crystal & case & functional & remark & overall barrier (largest rise from any state to a later one, desorption included) [eV] \\
\hline
hydroxylated α-Al2O3(0001), with 15.3 bridging OH per nm² & reaction O-H* + O-Zn(OH)* → (O)2Zn* + H2O (condensation; following O-H* + ZnMe2 → O-ZnMe* + CH4 and then O-ZnMe* + H2O → O-Zn(OH)* + CH4; the grafted Zn is bonded to one O and two OH of the surface), 1.37 nm² cell & HSE06-D3(BJ)//r²SCAN+rVV10 & not checked against measurements; the path ends above the lowest product, and the step's own rise may be far lower & 2.29 \\